First-principles data

a (0001)-oriented hexagonal Cu₃Pt₄ surface [P6₃/mmc] was studied in r²SCAN, where its surface formation energy equals 0.99 J m-2.
Within r²SCAN, a (11̄0)-oriented triclinic TiGeF₆ surface [P1̄] is found to have a surface formation energy of 0.23 J m-2.
The (10-14) surface of Mn2Co8Pt10B [R-3m] was studied in r²SCAN, where its surface formation energy equals 1.73 J m-2.
a (111)-oriented tetragonal AlNiPt₂ surface [P4/mmm] was studied in r2SCAN+rVV10, where its surface formation energy equals 2.15 J m-2.
Within r2SCAN+rVV10, a (112̄0)-oriented 2H-AlP surface is found to have a surface formation energy of 1.07 J m-2.
a (0001)-oriented hexagonal AlFe₃Te₂ surface [P6₃/mmc] was studied in r²SCAN, where its surface formation energy equals 0.06 J m-2.
Within r²SCAN, a (101̄2)-oriented trigonal GaCo₃Fe₂ surface [P3̄m1] is found to have a surface formation energy of 2.39 J m-2.
a (100)-oriented orthorhombic Zn₄GeTe₅ surface [Imm2] was studied in r2SCAN+rVV10, where its surface formation energy equals 0.35 J m-2.
a (131̄)-oriented monoclinic SnAlZnCu₃O₆ surface [C2] was studied in r²SCAN, where its surface formation energy equals 0.89 J m-2.
a (100)-oriented orthorhombic CoTiSi surface [Pnma] was studied in r²SCAN, where its surface formation energy equals 2.60 J m-2.
a (115)-oriented orthorhombic Ga₂ZrGe surface [Amm2] was studied in r²SCAN, where its surface formation energy equals 1.29 J m-2.
The (021) surface of Pr3RhTe4 [Cc] was studied in r2SCAN+rVV10, where its surface formation energy equals 0.80 J m-2.